[GFN1-xTB (tight binding)] Cu2ICl (space group P-4m2): average volume per atom = 25.1 Å³/atom
[rigid-ion Morse (force field)] Ba2TiSnO6 (space group P4/mmm): average volume per atom = 13.4 Å³/atom
[rVV10] InSe (space group P-1): average volume per atom = 27.9 Å³/atom
[AM05] B4SbAs3 (space group P-43m): average volume per atom = 14.7 Å³/atom